Simulation summary

ωB97M-V//r2SCAN+rVV10 gives the reaction Al(CH3)* + F* + CH4(g) → Al(CH3)2* + HF(g) at a top Al atom (originally bonded to 3 F and 3 O) on fluorinated α-Al2O3(0001), with 10.2 F per nm² (in a rebuilt form of the surface, 1.37 nm² cell) (remark: not checked against measurements; a state may be metastable; the starting site has a lower form; the surface has many rebuilt forms, and lower ones may exist) a reaction energy of the ligand's uptake of 3.09 eV.